First-principles data

According to DFT-PBEsol, tetragonal AgCd2InS4 [I-42m] ((001)-plane biaxial strain: -1.5%) has a calculated bandgap energy of 0.64 eV.